In-Ga-Zn oxide (amorphous, 10:1:1 metal atomic ratio), In atom (bonded to 5 O at 2.05 to 2.16 Å), quenched, defect-free, sample ID 1 / r2SCAN (remark: such values missed their lab check, which had only other elements; a learned potential made the glass) / QCC C_Q for In-115 -204 MHz / asymmetry ηQ of the quadrupole coupling tensor 0.86
a-InGaZnO4 (cooling rate 270 K/ps), In atom (bonded to 6 O; 3.90 Å from the defect) at an O vacancy holding one H (charge -1; as H on metal; the missing O was bonded to 1 In, 1 Ga and 2 Zn; nearest metals Zn at 1.7 Å, Zn at 1.8 Å, Ga at 1.8 Å, In at 2.6 Å and Zn at 3.3 Å) / LAK on r2SCAN geometries (remark: such values missed their lab check, which had only other elements; a learned potential made the glass; it may ionize in a larger cell; metals trap two of the electrons, and in HSE06 such forms are almost never as stable as charge +1) / QCC C_Q for In-115 -148 MHz
non-crystalline In-Ga oxide of metal composition In:Ga = 2:1, In atom (bonded to 6 O at 2.09 to 2.49 Å), quenched, defect-free, sample ID 1 / HSE06 on r2SCAN geometries (remark: such values missed their lab check, which had only other elements; a learned potential made the glass) / QCC C_Q for In-115 236 MHz
In-Ga-Zn oxide (amorphous, 4:2:3 metal atomic ratio), In atom (bonded to 5 O; to 6 O without the defect; 2.41 Å from the defect) at an O vacancy (charge +2; the missing O was bonded to 2 In, 1 Ga and 1 Zn; nearest metals Zn at 2.0 Å, In at 2.3 Å, In at 2.4 Å, Ga at 2.5 Å and Ga at 2.7 Å) / LAK on r2SCAN geometries (remark: such values missed their lab check, which had only other elements; a learned potential made the glass; the sign means little, as η is near 1) / QCC C_Q for In-115 -137 MHz